First-principles data

At the r2SCAN level, bulk diffusion of Sb in fcc Ir (remark: this method missed its lab check) shows a relative energy of substitutional Sb, referenced to the most stable Sb state there of 0.00 eV and a relative stability of the Sb_Ir–V_Ir pair (energy above the most stable Sb state there) of 1.04 eV.